Computed values

With DFT (PBEsol), we obtain for Sb substituting for Cr in LaCr2Si2C (P4/mmm) (1 in 8) a c of 5.393 Å, a mean distance between the dopant and its 2 nearest neighbours of 2.230 Å and a relative change in mean atomic volume of 4.338 %. With r2SCAN meta-GGA, we obtain for Cl substituting for O (4-fold site) in CaCu2O3 (Pmmn) (1 in 24) a c of 3.546 Å, a mean distance between the dopant and its 2 nearest neighbours of 2.125 Å and a relative change in mean atomic volume of 2.590 %. Calculations on PbSi4Ge4C (P1, No. 1) with DFT (PBEsol) yield a c of 10.27 Å, a D_calc of 5.122 g/cm³, an average nearest-neighbor distance of 2.243 Å and an average Pb nearest-neighbor distance of 2.343 Å. Calculations on Ti substituting for Zr (next to 2 C and 4 N) in Hf3Zr3CN3 (P1) (1 in 9) with r2SCAN meta-GGA (remark: doubtful: the result may have an error that comes from the set-up or the analysis) yield a c of 8.095 Å. With r2SCAN meta-GGA, we obtain for Bi_Mo in strontium molybdenum fluoride (SrMoF6) (R-3, No. 148) (1 in every 4 substituted) a c of 15.44 Å and a mean distance between the dopant and its 6 nearest neighbours of 2.263 Å. With r2SCAN meta-GGA, we obtain for Pb substituting for Ti in Ti3Al (P63/mmc) (8.33% Pb) a c of 4.649 Å, a mean distance between the dopant and its 12 nearest neighbours of 2.970 Å and a relative change in mean atomic volume of 2.859 %. Calculations on CsCuF3 (I4/mcm) with r2SCAN meta-GGA yield a c of 7.842 Å, a D_calc of 5.125 g/cm³, an average nearest-neighbor distance of 2.105 Å and an average nearest-neighbor distance around Cs (CN = 12) of 3.110 Å. Calculations on Se_O (next to 4 La) in lanthanum niobium oxide (La6NbO12) (R-3, No. 148) (8.33% Se doping) with r2SCAN meta-GGA yield a c of 9.968 Å and a relative change in mean atomic volume of 8.429 %.